trinickel phosphide [R3] by r2SCAN => crystallographic density D$_{x}$ 7.97 g cm⁻³, atomization energy per atom 4.66 eV/atom, total DOS at the Fermi energy 0.482 per eV per atom; vs experiment: Ni3P (Fe3P type, I-4): density = 7.7 g/cm³ (298 K)
Cs$_{2}$LiTl$_{2}$Cl$_{5}$ [I$\bar{4}$m2] by r2SCAN+rVV10 => volume 28.5 Å³/atom
SnS [P4/nmm] by r2SCAN+rVV10 => magnetic moment 0.00 μB/atom
Ba$_{3}$GeS$_{4}$ [R3m] by r2SCAN => volume 31.5 Å³/atom
Cs$_{3}$Au$_{3}$Sb$_{2}$ [R$\bar{3}$m] by r2SCAN => electronic contribution to the dielectric constant from r2SCAN 7.30
CaCoC [P42/mmc] by r2SCAN => E$_{f}$ 0.08 eV/atom
ScAgAu$_{3}$ [Cm] by r2SCAN => electrical resistivity due to phonon scattering at 300 K in the direction of highest conductivity, calculated with r²SCAN 10.76 μΩ-cm, r2SCAN electrical resistivity anisotropy ratio (max/min) 1.12, phonon-limited resistivity at 77 K from the Ziman formula (r2SCAN) 2.13 μΩ-cm, temperature coefficient of the phonon-limited resistivity at 300 K in r2SCAN 0.352 % per K, Drude mean free time of electrons at 300 K from the r2SCAN functional 21.0 fs, Drude plasma frequency calculated with r2SCAN 4.55 eV
tetragonal calcium metasilicate perovskite [I4/mcm] by r2SCAN => total (electronic + ionic) dielectric constant 18.6; vs experiment: CaSiO3 (pseudo-wollastonite (α)): static permittivity = 6.82 (ceramic, microwave frequency)